Calculations on Ca3UN4 (space group P2/c) with DFT-r2SCAN yield a r2SCAN gap without the coupling of 1.62 eV.

With DFT-r2SCAN, we obtain for orthorhombic Mg3PdCu (space group Cmcm) a states at the Fermi level of 0.30 per eV per atom.

With r2SCAN shifted to the HSE06 gap, we obtain for hexagonal Ca3La3(BO3)5 (space group P6_3mc) a refractive index at long wavelengths of 1.79, an electronic permittivity of 3.19, a refractive index at 589 nm of 1.81, a birefringence at long wavelengths of 0.020, a birefringence at 589 nm of 0.021 and a Abbe number of 61.

Calculations on orthorhombic Ca2Ni3 (space group Cmce) with DFT-r2SCAN yield a bulk modulus of 76 GPa.

With DFT-r2SCAN, we obtain for monoclinic Ni8Ga2Sb (space group C2/m) a states at Fermi level with spin-orbit coupling of 0.81 per eV per atom.

With DFT-r2SCAN, we obtain for tetragonal Ti5MnSb2 (space group I4/mcm) a log moment slope with log volume of 2.90 and a hydrostatic bulk modulus of 112 GPa.

Calculations on tetragonal Ti2Mo2Rh (space group I4/mmm) with DFT-r2SCAN yield a wavelength (dip in reflectance) of 400 nm and a reflectance (dip in reflectance) of 55 %.

With DFT-r2SCAN, we obtain for tetragonal BaCuGa6 (space group P4/mmm) a width of hyperbolic range of 0.00 eV and a mean interband ε2 from 800 to 2500 nm of 38.

With DFT-r2SCAN, we obtain for tetragonal Ca2Pt4InSn3 (space group P-4m2) a nearest neighbours (Pt–Sn) of 2.59 Å, a nearest neighbours (Pt–In) of 2.70 Å and a nearest neighbours (Ca–Sn) of 3.42 Å.

With DFT-r2SCAN, we obtain for orthorhombic Sc3ZnAl (space group Cmcm) an electrons per atom (filled shells, Sc 3d) of 2.0, a band centre from the Fermi level (filled shells, Sc 3d) of -1.31 eV, an electrons per atom (filled shells, Zn 3d) of 9.9, a band centre from the Fermi level (filled shells, Zn 3d) of -7.20 eV, an electrons per atom (filled shells, Al 3p) of 2.9 and a band centre from the Fermi level (filled shells, Al 3p) of -2.09 eV.

With DFT-r2SCAN, we obtain for Mo2FeB2 (space group P4/mbm) a magnetic moment of 0.00 μB/atom.

With r2SCAN+rVV10, we obtain for Hg2As3Cl (space group C2/c) a mean Bader basin volume (Hg) of 25.0 Å³, a mean Bader basin volume (As) of 23.1 Å³ and a mean Bader basin volume (Cl) of 28.9 Å³.

With DFT-r2SCAN, we obtain for orthorhombic Ta5Sb (space group Cmmm) an electrons per atom (filled shells, Ta 5d) of 4.1, a band centre from the Fermi level (filled shells, Ta 5d) of -2.07 eV, an electrons per atom (filled shells, Sb 5s) of 1.4, a band centre from the Fermi level (filled shells, Sb 5s) of -11.09 eV, an electrons per atom (filled shells, Sb 5p) of 3.5 and a band centre from the Fermi level (filled shells, Sb 5p) of -4.67 eV.

Calculations on Y5Si3 (space group I4/mcm) with DFT-r2SCAN yield a formation energy of -0.71 eV/atom.

Calculations on Y2Pd3Ag2 (space group C2/m) with DFT-r2SCAN yield a states at the Fermi level per eV per atom of its element (Y 4d) of 0.71, a states at the Fermi level per eV per atom of its element (Pd 4d) of 0.18 and a states at the Fermi level per eV per atom of its element (Ag 4d) of 0.051.

Calculations on orthorhombic Tm2Pt (space group Pnma) with DFT-r2SCAN yield an electrons per atom (filled shells, Tm 5d) of 2.1, a band centre from the Fermi level (filled shells, Tm 5d) of -2.16 eV, an electrons per atom (filled shells, Pt 5d) of 8.9 and a band centre from the Fermi level (filled shells, Pt 5d) of -3.77 eV.

Calculations on Ni5Rh5Ir2 (space group C2/m) with DFT-r2SCAN yield a states at Fermi level with spin-orbit coupling of 1.31 per eV per atom and a cohesive energy with spin-orbit coupling of 5.13 eV/atom.

Calculations on tetragonal CaY2Cu (space group P4/mmm) with DFT-r2SCAN yield a plasma frequency of 2.87 eV, a rms Fermi velocity of 3.29 ×10⁵ m/s, a resistivity times mean free path of 21.2 ×10⁻¹⁶ Ω m², a lowest plasma frequency of 2.71 eV, a highest plasma frequency of 3.17 eV and a resistivity times mean free path along best axis of 21.2 ×10⁻¹⁶ Ω m².

Calculations on hexagonal Hf3NiBe2Al3 (space group P-62m) with DFT-r2SCAN yield a mean interband ε2 from 800 to 2500 nm of 26.

With DFT-r2SCAN, we obtain for monoclinic Ag5Al4 (space group C2/m) a resistivity times mean free path along worst axis of 17.0 ×10⁻¹⁶ Ω m².

Calculations on cubic MgPtAuZn (space group F-43m) with DFT-r2SCAN yield a plasma frequency of 8.41 eV, a rms Fermi velocity of 12.1 ×10⁵ m/s and a resistivity times mean free path of 8.48 ×10⁻¹⁶ Ω m².

Calculations on triclinic Cs2Cu2Te3 (space group P-1) with r2SCAN + spin-orbit coupling yield a valence spin splitting of 0.00 meV, a valence spin splitting coefficient α of 0.00 eV Å, a conduction spin splitting of 0.00 meV and a conduction spin splitting coefficient α of 0.00 eV Å.

With DFT-r2SCAN, we obtain for La2RhSn3 (space group Cm) a permittivity at 633 nm (ε1) of -0.94 and a permittivity at 633 nm (ε2) of 21.

With DFT-HSE06, we obtain for rhombohedral Ti3VSb2(PO4)6 (space group R3) a sizes of the largest moments within atomic spheres (V) of 2.28 μB and a sizes of the largest moments within atomic spheres (Ti) of 0.69 μB.

With r2SCAN+U+rVV10 shifted to the HSE06 gap, we obtain for triclinic In2CrCl2F2 (space group P-1) a refractive index at 589 nm (at 39° from c) of 2.15, a refractive index at 589 nm (at 26° from b) of 2.21 and a refractive index at 589 nm (at 9° from a) of 2.29.

With DFT-HSE06, we obtain for orthorhombic MoOBr2 (space group Immm) a sizes of the largest moments within atomic spheres (Mo) of 1.01 μB.

Calculations on tetragonal Ti2CuH2 (space group I4/mmm) with DFT-r2SCAN yield a resistivity times mean free path along worst axis of 28.7 ×10⁻¹⁶ Ω m².

With r2SCAN+rVV10, we obtain for monoclinic TlHgGaCl4 (space group C2/m) a band centre from the valence band top (filled shells, Ga 4s) of -9.04 eV, an electrons per atom (filled shells, Ga 4p) of 1.5, an electrons per atom (filled shells, Cl 3p) of 5.4 and a band centre from the valence band top (filled shells, Cl 3p) of -2.75 eV.

Calculations on KSrRhCl6 (space group P-31c) with r2SCAN + spin-orbit coupling yield a valence spin splitting of 0.00 meV, a valence spin splitting coefficient α of 0.00 eV Å, a conduction spin splitting of 0.00 meV and a conduction spin splitting coefficient α of 0.00 eV Å.

With r2SCAN+U+rVV10, we obtain for trigonal CsTlWBr6 (space group P-31c) an energy above hull of 118 meV/atom and a density of 4.69 g/cm³.

With r2SCAN shifted to the HSE06 gap, we obtain for hexagonal Ba5Re3O15(NO3) (space group P6_3cm) an onset of direct absorption at 1 per μm of 4.30 eV, a calculated onset above band gap of 0.32 eV, an onset of direct absorption at 10 per μm of 4.73 eV, a direct absorption at 589 nm of 0.00 per μm and an efficiency of an ideal solar cell 0.5 μm thick by direct absorption of 0.0 %.

Calculations on BaCdZn2F8 (space group P-1) with DFT-r2SCAN yield an electron effective mass of 0.57 m_e.